DFT results

We ran mBJ on Zn2ScAl3O8 in R-3m and found that its hole effective mass (harmonic mean over directions) is 1.284 m0.
We ran DFT-r2SCAN on HgZnS2 in Cm and found that its hole effective mass (harmonic mean over directions) is 0.322 m0.
When trigonal yttrium bismuth indium oxide YBiIn2O6 in P-3m1, No. 164 (+3% equibiaxial strain in (0001)) is calculated with DFT-PBEsol, the hole effective mass (harmonic mean over directions) is 1.775 m0, the energy relative to the unstrained structure is 15.27 meV per atom and the average in-plane normal stress (+ tensile, − compressive) is 5.340 GPa.
We ran PBE+D3(BJ) on trigonal indium gallium selenide In3GaSe4 in P3m1, No. 156 (-1% equibiaxial strain in (0001)) and found that its hole effective mass (harmonic mean over directions) is 0.166 m0, its energy relative to the unstrained structure is 1.529 meV per atom and its average in-plane normal stress (+ tensile, − compressive) is -0.852 GPa.